DFT results

1. orthorhombic BaCuScSe3 (100) surface in Cmcm, outermost layer BaCuScSe3, subsurface BaCuScSe3, from the bulk band edges: r2SCAN meta-GGA electron affinity (EA) 3.21 eV
2. Ba2CuSi2O7 in P-421m, (001) surface, ending in 2 Ba over 2 O, from the bulk band edges: r2SCAN meta-GGA electron affinity (EA) 0.92 eV
3. monoclinic KGdPdO3 (100) surface in C2/m, outermost layer O, subsurface GdO, from the bulk band edges: r2SCAN meta-GGA electron affinity (EA) 2.49 eV
4. C2H8Br3CuNO in P-1, (011) surface, ending in 2 H over 2 H and C, from the bulk band edges: r2SCAN+rVV10 electron affinity (EA) 4.80 eV